crystal  space group  functional  result
Y3AuIn3Ge2  P-62m  r²SCAN  Y 4d partial density of states at the Fermi level per eV per Y atom 0.85; Au 5d partial density of states at the Fermi level per eV per Au atom 0.22; In 5s partial density of states at the Fermi level per eV per In atom 0.11; In 5p partial density of states at the Fermi level per eV per In atom 0.31; Ge 4s partial density of states at the Fermi level per eV per Ge atom 0.049; Ge 4p partial density of states at the Fermi level per eV per Ge atom 0.31
TiCu2Si2  I4/mmm  r²SCAN  Ti 3d partial density of states at the Fermi level per eV per Ti atom 0.79; Cu 3d partial density of states at the Fermi level per eV per Cu atom 0.038; Si 3p partial density of states at the Fermi level per eV per Si atom 0.080
Ni2Cu3Ga8  Cmmm  r²SCAN  Ni 3d partial density of states at the Fermi level per eV per Ni atom 0.30; Cu 3d partial density of states at the Fermi level per eV per Cu atom 0.080; Ga 4s partial density of states at the Fermi level per eV per Ga atom 0.052; Ga 4p partial density of states at the Fermi level per eV per Ga atom 0.26
Zr4IrCu  I422  r²SCAN  Zr 4d partial density of states at the Fermi level per eV per Zr atom 1.16; Ir 5d partial density of states at the Fermi level per eV per Ir atom 0.32; Cu 3d partial density of states at the Fermi level per eV per Cu atom 0.12
LiAcNp2N4  Cmcm  r²SCAN  Ac 6d partial density of states at the Fermi level per eV per Ac atom 0.052; Ac 5f partial density of states at the Fermi level per eV per Ac atom 0.010; Np 6d partial density of states at the Fermi level per eV per Np atom 0.036; Np 5f partial density of states at the Fermi level per eV per Np atom 0.25; N 2p partial density of states at the Fermi level per eV per N atom 0.037
Pd5Ag  Pmmn  r²SCAN  Pd 4d partial density of states at the Fermi level per eV per Pd atom 1.22; Ag 4d partial density of states at the Fermi level per eV per Ag atom 0.16
Ba3Ga4  Immm  r²SCAN  Ba 5d partial density of states at the Fermi level per eV per Ba atom 0.75; Ga 4s partial density of states at the Fermi level per eV per Ga atom 0.012; Ga 4p partial density of states at the Fermi level per eV per Ga atom 0.77
CaCuAl4  Cmcm  r²SCAN  Ca 3d partial density of states at the Fermi level per eV per Ca atom 0.30; Cu 3d partial density of states at the Fermi level per eV per Cu atom 0.049; Al 3p partial density of states at the Fermi level per eV per Al atom 0.20
Au2Bi  I4/mmm  r²SCAN  Au 5d partial density of states at the Fermi level per eV per Au atom 0.079; Bi 6s partial density of states at the Fermi level per eV per Bi atom 0.020; Bi 6p partial density of states at the Fermi level per eV per Bi atom 0.54
YNi4Ag  F-43m  r²SCAN  Y 4d partial density of states at the Fermi level per eV per Y atom 0.49; Ni 3d partial density of states at the Fermi level per eV per Ni atom 0.86; Ag 4d partial density of states at the Fermi level per eV per Ag atom 0.031
Bi2SbAs  R-3m  r²SCAN+rVV10  Bi 6s partial density of states at the Fermi level per eV per Bi atom 0.022; Bi 6p partial density of states at the Fermi level per eV per Bi atom 0.047; Sb 5s partial density of states at the Fermi level per eV per Sb atom 0.004; Sb 5p partial density of states at the Fermi level per eV per Sb atom 0.18; As 4s partial density of states at the Fermi level per eV per As atom 0.004; As 4p partial density of states at the Fermi level per eV per As atom 0.18
V5P3N  P63/mcm  r²SCAN  V 3d partial density of states at the Fermi level per eV per V atom 0.96; P 3p partial density of states at the Fermi level per eV per P atom 0.054; N 2p partial density of states at the Fermi level per eV per N atom 0.058
Ti2Ni3Pd3  Pmmm  r²SCAN  Ti 3d partial density of states at the Fermi level per eV per Ti atom 0.57; Ni 3d partial density of states at the Fermi level per eV per Ni atom 0.11; Pd 4d partial density of states at the Fermi level per eV per Pd atom 0.045
tetragonal BaNi2P4  -  r²SCAN  Ba 5d partial density of states at the Fermi level per eV per Ba atom 0.17; Ni 3d partial density of states at the Fermi level per eV per Ni atom 0.54; P 3p partial density of states at the Fermi level per eV per P atom 0.27
Ta4MnGe  P4/mcc  r²SCAN  Ta 5d partial density of states at the Fermi level per eV per Ta atom 0.68; Mn 3d partial density of states at the Fermi level per eV per Mn atom 0.65; Ge 4s partial density of states at the Fermi level per eV per Ge atom 0.013; Ge 4p partial density of states at the Fermi level per eV per Ge atom 0.11
Co13Ir2  P-1  r²SCAN  Co 3d partial density of states at the Fermi level per eV per Co atom 0.63; Ir 5d partial density of states at the Fermi level per eV per Ir atom 0.61
BaPd2InSb  P4/nmm  r²SCAN  Ba 5d partial density of states at the Fermi level per eV per Ba atom 0.78; Pd 4d partial density of states at the Fermi level per eV per Pd atom 0.39; In 5s partial density of states at the Fermi level per eV per In atom 0.051; In 5p partial density of states at the Fermi level per eV per In atom 0.97; Sb 5s partial density of states at the Fermi level per eV per Sb atom 0.045; Sb 5p partial density of states at the Fermi level per eV per Sb atom 0.80
LaSnSb3  Pbcm  r²SCAN+rVV10  La 5d partial density of states at the Fermi level per eV per La atom 0.28; La 4f partial density of states at the Fermi level per eV per La atom 0.090; Sn 5s partial density of states at the Fermi level per eV per Sn atom 0.048; Sn 5p partial density of states at the Fermi level per eV per Sn atom 0.25; Sb 5s partial density of states at the Fermi level per eV per Sb atom 0.037; Sb 5p partial density of states at the Fermi level per eV per Sb atom 0.35
RhPtGa  Pnma  r²SCAN  Rh 4d partial density of states at the Fermi level per eV per Rh atom 0.92; Pt 5d partial density of states at the Fermi level per eV per Pt atom 0.39; Ga 4s partial density of states at the Fermi level per eV per Ga atom 0.035; Ga 4p partial density of states at the Fermi level per eV per Ga atom 0.11
Hf2AgAu3  P4mm  r²SCAN  Hf 5d partial density of states at the Fermi level per eV per Hf atom 0.60; Ag 4d partial density of states at the Fermi level per eV per Ag atom 0.038; Au 5d partial density of states at the Fermi level per eV per Au atom 0.057
Pd9Au2Sb  P4/mmm  r²SCAN  Pd 4d partial density of states at the Fermi level per eV per Pd atom 0.85; Au 5d partial density of states at the Fermi level per eV per Au atom 0.16; Sb 5s partial density of states at the Fermi level per eV per Sb atom 0.14; Sb 5p partial density of states at the Fermi level per eV per Sb atom 0.27
NiAgAs2  P-3m1  r²SCAN  Ni 3d partial density of states at the Fermi level per eV per Ni atom 0.34; Ag 4d partial density of states at the Fermi level per eV per Ag atom 0.067; As 4s partial density of states at the Fermi level per eV per As atom 0.045; As 4p partial density of states at the Fermi level per eV per As atom 0.34
GaRh2O6  P42/mnm  r²SCAN  Ga 4s partial density of states at the Fermi level per eV per Ga atom 0.002; Ga 4p partial density of states at the Fermi level per eV per Ga atom 0.009; Rh 4d partial density of states at the Fermi level per eV per Rh atom 0.45; O 2p partial density of states at the Fermi level per eV per O atom 0.18
Y4Mg3Mn2  P2/m  r²SCAN  Y 4d partial density of states at the Fermi level per eV per Y atom 1.13; Mn 3d partial density of states at the Fermi level per eV per Mn atom 0.39